We ran r²SCAN + T-matrix and Boltzmann transport on interstitial H in zinc-blende GeSi in F-43m (ordered model, charge -1, no free-carrier scattering, 1e20 defects/cm³) (remark: this method missed its lab check on dopants that give free carriers; the real, disordered material conducts heat much less well) and found that its mean phonon scattering rate at 0.5 THz due solely to defect-induced IFC changes is 0.0053 ns⁻¹, its mean phonon scattering rate at 1 THz due solely to defect-induced IFC changes is 0.092 ns⁻¹, its mean phonon scattering rate at 1.5 THz due solely to defect-induced IFC changes is 0.57 ns⁻¹, its mean phonon scattering rate at 2 THz due solely to defect-induced IFC changes is 2.9 ns⁻¹, its mean phonon scattering rate at 3 THz due solely to defect-induced IFC changes is 43 ns⁻¹ and its mean phonon scattering rate at 4 THz due solely to defect-induced IFC changes is 24 ns⁻¹.